With rev-vdW-DF2, we obtain for the reaction SiCl4* → SiCl3* + Cl* on Si-terminated C54-TiSi2(111) precovered with 3.7 N(CH3)2 per nm² (1.36 nm² cell) (remark: the barrier may be too high, as the path starts above the reactants' lowest state) a dTS(Si-Cl), breaking bond of 2.44 Å, an abs(ν_imag) at the TS, rigid slab of 112 1/cm, a total net Bader charge of the adsorbed species in the TS geometry of -0.64 e and a ZPE(TS) − ZPE(reactant state) of -0.05 eV.
Calculations on H interstitial in low-density amorphous InGaZnO₄ (4.75 g/cm³) (realization no. 5 of the 168-atom cell) with HSE06 + transition-state theory with r²SCAN prefactors (remark: a learned potential made the glass; the activation energy is too high, to judge by measurements) yield a log₁₀(D / cm² s⁻¹) in charge state +1 at 100 °C of -20.7, a log₁₀(D / cm² s⁻¹) in charge state +1 at 200 °C of -16.5, a log₁₀(D / cm² s⁻¹) in charge state +1 at 300 °C of -13.9 and a log₁₀(D / cm² s⁻¹) in charge state +1 at 400 °C of -12.0.
Calculations on Mg substituting for Ga adjacent to a N vacancy (Mg_Ga–V_N) in gallium nitride (GaN) (μ_tot(q = +2) = 0 μB, μ_tot(q = +1) = 1 μB) with DD-r²SCAN + one-dimensional multiphonon theory with HSE06 coupling (remark: one charge is never the lowest (negative U); such values missed their lab check badly, and real capture can be far faster) yield a direct multiphonon hole capture cross-section at room temperature, charge state +1 of 1e-17 cm².
Calculations on a C interstitial (Cᵢ) in indium phosphide (InP) (neutral defect with 2 unpaired electrons) with r2SCAN yield a d(C–P) to the closest P atom of 1.69 Å, a d(C–In) to the closest In atom of 2.20 Å and a separation of carbon from its 2nd nearest neighbouring indium atom of 2.21 Å.
Calculations on a Zn atom (bonded to 4 O at 1.91 to 2.06 Å) in amorphous ternary oxide containing gallium and zinc in a mole ratio of 1 to 2 (pristine structure from quench run 6) with HSE06 on r²SCAN geometries (remark: such values missed their lab check; a learned potential made the glass) yield a QCC C_Q for Zn-67 of 22.6 MHz.
Calculations on N3≡Ga• + NH₂ near the polar-face SiO₂/Al₀.₂₅Ga₀.₇₅N interface (site in Al₀.₂₅Ga₀.₇₅N, distance to interface 1 = 0.6 Å, Al₀.₂₅Ga₀.₇₅N(0001) metal face next to SiO₂) with HISS (remark: one site in one model; the site was built around H, so may be tight; a lower structure may be missing; its depth differs with its charge; not checked against measurements) yield a binding energy (positive if bound) relative to a free NH₂ radical, charge +1 before and after of 1.23 eV.
With r²SCAN+rVV10, we obtain for a rearranged form of fluorinated hexagonal La2O3(0001), with F, after adsorbing 6.7 HF per nm² (1.20 nm² cell) (remark: a rebuilt layer, which a real surface needn't reach; from a provisional projection) a mean ICOHP per F–La bond, added F with 2 La neighbours of -3.26 eV and an ICOBI bond index of the F–La bonds, averaged over added F with La coordination number 2 of 0.38.
With HSE06 on r²SCAN geometries, we obtain for a Zn atom (bonded to 4 O; 3.95 Å from the defect) at an O vacancy holding two H (charge +2; as one H on metal and a hydroxyl; the missing O was bonded to 1 Ga and 3 Zn; nearest metals Ga at 1.7 Å, Zn at 2.1 Å, Zn at 2.1 Å, Zn at 2.3 Å and Zn at 3.4 Å) in amorphous ternary oxide containing gallium and zinc in a mole ratio of 1 to 5 (remark: such values missed their lab check; a learned potential made the glass) a QCC C_Q for Zn-67 of -21.6 MHz.
With BEEF-vdW on rescaled rev-vdW-DF2 geometries, we obtain for atomic N on the Si-terminated PtSi(011) surface (axes b < a < c, 1.3 N atoms/nm², most stable site) (remark: the same calculation in rev-vdW-DF2 missed its lab check on pure metals; metastable, as a structure with a displaced host atom lies lower) an E_ads(N) vs. NH₃(g) − 3/2 H₂(g) (exothermic if < 0) of 2.26 eV.
Calculations on O_i near the SiO₂/Si(001) interface in model 3 (0.1 Å from interface 1 into the Si, q = 0: bonded to 2 Si, q = -2: bonded to 2 Si) with HSE06 (remark: one site in one model; one charge is only metastable; its rebonding leaves an atom further out short of a bond; this method missed its lab check) yield a thermodynamic transition level ε(0/-1) relative to the Si valence band maximum of 3.84 eV, a trap level depth Ec − Et for the 0/-1 transition, relative to Ec of silicon of -2.71 eV, a defect level (0/-1) above EV of a-SiO₂ of 7.27 eV, a (0/-1) charge transition level below the CBM of amorphous SiO₂ of 0.21 eV, a thermodynamic transition level ε(0/-2) relative to the Si valence band maximum of 2.46 eV and a trap level depth Ec − Et for the 0/-2 transition, relative to Ec of silicon of -1.33 eV.
With HSE06 on r²SCAN geometries, we obtain for an O atom (bonded to 2 In, 1 Ga and 1 Zn; 3.50 Å from the defect) at interstitial H (charge +1; as a hydroxyl; nearest metals Ga at 2.4 Å, In at 2.6 Å, Ga at 2.6 Å, In at 2.9 Å and In at 2.9 Å) in amorphous In-Ga-Zn oxide (In:Ga:Zn = 3:1:1) (remark: such values missed their lab check; a learned potential made the glass) a ¹⁷O quadrupole coupling C_Q (eQV_zz/h) of 3.33 MHz.
Calculations on the reaction Ni(dmap)2* → Ni(CH3N(CH3)CH2C(CH3)O)(dmap)* + H* on Al-terminated NiAl(100) (dmap: 1-dimethylamino-2-propoxide) with rev-vdW-DF2 (remark: this method puts whole depositions too far uphill; a bond is so stretched that an adsorbate may be little more than its pieces; close to its periodic image, so may depend on the cell's size) yield a reaction energy at infinite separation of the adsorbed species of 0.04 eV.
Calculations on the reaction CdBr* + F* → Cd vacancy + CdFBr(g) at a top Cd atom (originally bonded to 7 F) on CdF2(111) (1.50 nm² cell) with ωB97M-V//r²SCAN+rVV10 (remark: not checked against measurements) yield an etch product desorption energy of 4.60 eV.
With r²SCAN+rVV10, we obtain for ZnEt2 adsorbed on diamond(111), with one H on each top C atom (associative (non-dissociative) adsorption at 1.14 nm⁻²) a closest nonbonded contact between adsorbate Zn and surface H of 2.96 Å.
Calculations on Mn on Si's site in MoSi2 (space group I4/mmm) with r2SCAN yield a Mn Bader charge of 0.57 e, a Mn magnetic moment of 3.73 μ_B, an Ω_rel of 3.5 Å^3, a shortest Mn-Si interatomic distance of 2.56 Å and a shortest Mn-Mo interatomic distance of 2.66 Å.
Calculations on Sr substituting for Hf adjacent to Ta substituting for Hf (Sr_Hf–Ta_Hf) in hafnium oxide (HfO₂) (space group Pca2₁) (charge -2, spin 1/2, about C1 symmetry, nucleus: O with 1 Ta at 2.05 Å and 2 Hf at 2.12 to 2.16 Å, 2.05 Å from the atom with the most spin) with DD-PBE0 on HSE06 geometries (remark: the electron may be partly the host's own) yield a ¹⁷O A_iso of 3.53 MHz, an electron–nuclear dipolar coupling constant T for ¹⁷O (A∥ = A_iso + 2T) of -4.13 MHz, a ¹⁷O quadrupolar coupling constant CQ of 2.55 MHz and an atomic spin population (Voronoi partitioning) of 0.043 electrons.
Calculations on nickel substituted for ruthenium at the coincidence interface of RuAl(110) and oxygen-terminated alpha-quartz SiO₂(0001) (1.26 nm² of interface per solute atom, surface cell ratio 10:6, relative rotation 0°, residual SiO₂ strain 1.1% / -1%) with RPBE (remark: not checked against measurements; an idealized interface, with no sites tried inside the SiO2; the partner has distorted; the host has moments that may be an artifact; the interface was relaxed in a higher electronic state) yield a ΔE_seg for the lowest-energy segregation site, bulk RuAl substitutional reference (negative = attractive) of -0.66 eV.
Calculations on an F atom (bonded to P; one of 3 alike) of intact adsorbed PF3 on bare Cu(111) (coverage 1.14 per nm²) with r²SCAN+rVV10 yield a fluorine–phosphorus bond length of 1.56 Å and a height z (z = 0 at the top heavy atom of the adsorbate-free surface) of 3.0 Å.
Calculations on Hf(CH3O)(MeCp)2(CH3) adsorbed on Si-terminated HfSi(210) (axes b < c < a) with detailed balance with unit sticking on rev-vdW-DF2 (remark: this method missed its lab check on binding energies) yield a log10 of the thermal desorption rate constant k_des in s⁻¹ at 200 °C of 2.0, a log10 of the thermal desorption rate constant k_des in s⁻¹ at 300 °C of 5.3 and a log10 of the thermal desorption rate constant k_des in s⁻¹ at 400 °C of 7.7.
Calculations on B substituting for C adjacent to P substituting for Si (B_C–P_Si) in 4H-silicon carbide (space group P6₃mc) (4H polytype, charge +1, spin 1/2, on the quasi-cubic site of C and the quasi-cubic site of Si, about C1 symmetry, nucleus: Si with 3 C at 1.87 to 1.91 Å and 1 B at 2.00 Å, 2.0 Å from the atom with the most spin) with HSE06 (remark: the isotropic part lacks core polarization) yield a ²⁹Si HFC Axx (principal value of smallest magnitude) of 14.3 MHz, a ²⁹Si hyperfine parameter A2 (principal values ordered by magnitude) of 16.2 MHz and a ²⁹Si principal hyperfine coupling constant of largest magnitude of -25.0 MHz.
Calculations on Mg substituting for Al adjacent to Y substituting for Al (Mg_Al–Y_Al) in aluminum nitride (AlN) (lowest-energy structure taken separately for each charge) with DD-r²SCAN (remark: not checked against measurements) yield a lowest principal value of the force dipole tensor at defect charge q = 0 (positive when it dilates the crystal) of 15.1 eV, an intermediate principal elastic dipole component, charge 0 (sign convention: positive = expansive) of 26.5 eV and an elastic dipole tensor, max. principal value (q = 0, > 0 for expansion) of 27.5 eV.
Calculations on InN (P63mc) with Si on 6.25% of the In sites (2.0×10²¹ cm⁻³) (periodic array of neutral dopants, at the undoped r2SCAN lattice, no spin-orbit coupling) with LAK on r²SCAN geometries (remark: not checked against measurements) yield a Fermi energy measured from the bottom of the conduction band of 1.922 eV.
Calculations on the product complex of the gas-phase abstraction Pt(CH3)2(cod) + O → Pt(CH2)(CH3)(cod) + OH (triplet; cod: 1,5-cyclooctadiene) with PW6B95-D3(BJ)//ωB97X-D3(BJ) (remark: not checked against measurements) yield a relative enthalpy ΔH at 298 K (isolated reactants taken as zero) of -89.4 kJ/mol.
Calculations on the intermediate minimum along the reaction coordinate for Zn–S scission by HCl in the water-solvated ZnS model cluster Zn(OH)(H₂O)₂-SH (3 further explicit waters, etchant at 1 mol/L, its parts already together, a path on which the metal first binds the new group; at this point: with the bond whole and a new group other than water on the metal) with ωB97M-V/SMD//B3LYP-D4 yield a WBI(Zn–S_leaving) of 0.33, an IAO charge on the central Zn atom of 1.44 e, an intrinsic atomic orbital (IAO) charge of the departing sulfur of -0.78 e and a WBI of the newly formed Zn–Cl bond of 0.24.